When MnPt5Ga (P4/mmm) is calculated with r2SCAN meta-GGA, the per-atom electron population of the occupied Ga(4p) states is 2.3 and the centroid of the occupied Ga 4p PDOS (E_F = 0) is -3.85 eV. When Ba3Ni7B2 (R-3m) is calculated with r2SCAN meta-GGA, the calculated E_g is 0.0 eV. We ran r2SCAN meta-GGA on AgB3O5 (Pna2_1) and found that its per-atom electron population of the occupied Ag(4d) states is 9.9, its normalized first moment of the occupied Ag 4d projected density of states about the VBM is -1.51 eV, its per-atom electron population of the occupied B(2p) states is 1.1, its normalized first moment of the occupied B 2p projected density of states about the VBM is -6.25 eV, its per-atom electron population of the occupied O(2p) states is 4.9 and its normalized first moment of the occupied O 2p projected density of states about the VBM is -4.34 eV. We ran r2SCAN meta-GGA on Cr2AlB6 (P6/mmm) and found that its unscreened intraband plasma energy is 3.43 eV, its smallest eigenvalue of the unscreened plasma frequency tensor is 3.03 eV, its solar-weighted absorptance of an optically thick sample is 46 %, its fraction of daylight transmitted by a 10-nm-thick film is 24 %, its width of the hyperbolic region is 0.00 eV and its average imaginary part of the interband relative permittivity (800–2500 nm) is 32. When NaSrB12 (Fm-3m) is calculated with r2SCAN meta-GGA, the mean atoms-in-molecules (AIM) basin volume for Na is 9.0 Å3, the mean atoms-in-molecules (AIM) basin volume for Sr is 16.6 Å3 and the mean atoms-in-molecules (AIM) basin volume for B is 9.9 Å3. When K2CaMgBi2 (P-4m2) is calculated with r2SCAN+rVV10, the mean atoms-in-molecules (AIM) basin volume for K is 25.8 Å3, the mean atoms-in-molecules (AIM) basin volume for Ca is 15.9 Å3, the mean atoms-in-molecules (AIM) basin volume for Mg is 10.5 Å3 and the mean atoms-in-molecules (AIM) basin volume for Bi is 69.8 Å3. We ran r2SCAN meta-GGA on MgMo4Rh5 (P4/mmm) and found that its E_f is -0.2 eV/atom. When CaAuGe2 (Cmcm) is calculated with r2SCAN meta-GGA, the average imaginary part of the interband relative permittivity (800–2500 nm) is 25. We ran r2SCAN shifted to the HSE06 gap on La2Ti3O9 (P21) and found that its photon energy at which the direct absorption coefficient reaches 1 μm⁻¹ is 4.62 eV, its calculated blueshift of the absorption onset from the bandgap is 0.22 eV, its photon energy at which the direct absorption coefficient reaches 10 μm⁻¹ is 5.22 eV, its linear absorption coefficient (direct transitions, 589 nm) is 0.00 per μm and its photovoltaic efficiency limit of a 0.5 μm film from direct optical transitions is 0.0 %. When AgV4S8 (F-43m) is calculated with r2SCAN meta-GGA, the net magnetization is 0.4 μB/atom. We ran r2SCAN meta-GGA on WMo5Rh6 (Cmmm) and found that its unscreened intraband plasma energy is 7.13 eV, its smallest eigenvalue of the unscreened plasma frequency tensor is 6.82 eV, its lowest plasmon frequency is 10.03 eV, its plasmonic figure of merit −ε′/ε″ at 633 nm is 0.10, its solar-weighted absorptance of an optically thick sample is 32 % and its fraction of daylight transmitted by a 10-nm-thick film is 9 %. When Na2LiGdBr6 (R3) is calculated with r2SCAN+rVV10 shifted to the HSE06 gap, the n_∞ is 1.72, the electronic part of the relative permittivity (ε_el) is 2.98, the n(589 nm) is 1.75, the optical birefringence (λ → ∞) is 0.000, the birefringence (λ = 589 nm) is 0.001 and the V-number is 42. We ran r2SCAN meta-GGA on Ba8PdPt2Au (P2/m) and found that its calculated E_g is 0.0 eV. When AlTeBr (P2_1/c) is calculated with r2SCAN+rVV10, the effective hole mass 6° away from the [10−1] direction is 0.60 m0, the effective hole mass 4° away from the [101] direction is 1.7 m0 and the m_h* along b is 3.1 m0. We ran r2SCAN meta-GGA on Hf2RhAs (P2_1/m) and found that its ρ × λ (worst axis) is 20.8 ×10⁻¹⁶ Ω m². We ran r2SCAN+rVV10 on C22H30N4O2 (P-1) and found that its electron effective mass at 3° from the b axis is 0.50 m0 and its conduction-band effective mass at 5° from the a axis is 12 m0. We ran r2SCAN meta-GGA on VCoPdPt (I-4m2) and found that its bare plasma frequency ω_pl is 3.90 eV, its v_F,rms is 3.99 ×10⁵ m/s, its ρ·λ is 14.6 ×10⁻¹⁶ Ω m², its smallest intraband plasma frequency is 3.90 eV, its maximum Drude plasma frequency is 3.91 eV and its resistivity scaling figure of merit ρλ for the best axis is 13.8 ×10⁻¹⁶ Ω m². When Ca2LaInSe4 (P2/m) is calculated with HSE06 hybrid DFT, the calculated E_g is 0.3 eV. We ran r2SCAN meta-GGA on Mg15Sn (P-6m2) and found that its per-atom electron population of the occupied Sn(5s) states is 1.9, its centroid of the occupied Sn 5s PDOS (E_F = 0) is -7.50 eV, its per-atom electron population of the occupied Sn(5p) states is 4.1 and its centroid of the occupied Sn 5p PDOS (E_F = 0) is -2.96 eV. When Ca2YZn4Si4 (Immm) is calculated with r2SCAN meta-GGA, the mean atoms-in-molecules (AIM) basin volume for Ca is 13.8 Å3, the mean atoms-in-molecules (AIM) basin volume for Y is 16.5 Å3, the mean atoms-in-molecules (AIM) basin volume for Zn is 17.9 Å3 and the mean atoms-in-molecules (AIM) basin volume for Si is 23.4 Å3. We ran r2SCAN meta-GGA on La3Ni2In7 (Cmmm) and found that its cell volume per atom is 25 Å3/atom. We ran r2SCAN meta-GGA on recoil-free γ-ray resonance absorption by antimony-121 in Ba2RhSbO6 (Fm-3m) and found that its isomer shift (IS) at the Sb site relative to InSb is 8.52 mm/s and its Sb quadrupole interaction eQV_zz is 0.00 mm/s. We ran r2SCAN meta-GGA on BaLa3Ru (Pmmm) and found that its unscreened intraband plasma energy is 2.73 eV, its smallest eigenvalue of the unscreened plasma frequency tensor is 2.20 eV, its lowest plasmon frequency is 9.29 eV, its plasmonic figure of merit −ε′/ε″ at 633 nm is 0.10, its solar-weighted absorptance of an optically thick sample is 44 % and its fraction of daylight transmitted by a 10-nm-thick film is 29 %. When Na3CoIn3O8 (R-3m) is calculated with r2SCAN+U, the spontaneous magnetization is 0.062 T.